Calculated properties

[r²SCAN+rVV10] H-terminated Si(110) (apart from the reaction site), band of the Si-H stretch of SiH2 bonded to Cl and Si (2 modes per cell) at the reacting site before the step SiH2Cl* → SiH* + HCl(g) (at two bonded surface atoms (Si-SiH2Cl and Si-H)), 1.3 nm² cell (remark: not checked against measurements; this method's intensities are noisy on Si and Ge, and weak ones by twofold or more): IR band intensity per simulation cell (electric field along the surface normal) = 4.1 km/mol
[GGA-PBEsol] SiO₂(101) (α-cristobalite, 4.9 single silanols/nm²), band of the rock of CH3 bonded to N (the 2nd highest in wavenumber of 3 such; one mode per cell) at the reacting site after the step O-Hf(C5H5)(NMe2)2* → O-HfH(C5H5)(NMe2)* + MeN=CH2 (earlier: HfCp(NMe2)3 binds at O-H and loses NMe2 as HNMe2), 1.6 nm² cell (remark: not checked against measurements; the product may have lower forms; rough, from few k-points): I_IR per cell (in-plane, x + y) = 2.7 km/mol